{"compound": "ThCr2Si2-type Co2BaAs2", "space_group": "I4/mmm", "method": "r2SCAN", "shear modulus [GPa]": 42, "Young's modulus [GPa]": 106}
{"compound": "sodium copper palladium bromide NaCuPdBr6", "space_group": "R3", "method": "r2SCAN+rVV10", "enthalpy of formation [eV atom⁻¹]": -0.63}
{"compound": "InTlSeS", "space_group": "P63mc", "method": "r2SCAN+rVV10", "enthalpy of formation [eV atom⁻¹]": -0.67}
{"compound": "cesium sodium nickel fluoride CsNaNi2F6", "space_group": "Amm2", "method": "r2SCAN+rVV10", "average volume per atom [Å³ per atom]": 13.1}
{"compound": "erbium iridium boride Er2Ir5B2", "space_group": "R-3m", "method": "PBE", "ρ [g/cm3]": 16.18, "decomposition energy ΔE_d (compound minus competing phases) [meV per atom]": -20, "density of states at the Fermi level [per eV per atom]": 0.37}
{"compound": "U2Ti3Si4", "space_group": "P21/c", "method": "r2SCAN", "enthalpy of formation [eV atom⁻¹]": -0.65}
{"compound": "intermetallic BaMgAu", "space_group": "Pnma", "method": "PBE", "ρ [g/cm3]": 6.63, "decomposition energy ΔE_d (compound minus competing phases) [meV per atom]": -23, "cohesive energy [eV atom⁻¹]": 2.71, "density of states at the Fermi level [per eV per atom]": 0.79}
{"compound": "CuFeO3H2F", "space_group": "Cc", "system": "transition: Néel", "method": "r2SCAN linear response, Monte Carlo", "Néel point calculated by the linear-response method [K]": 359}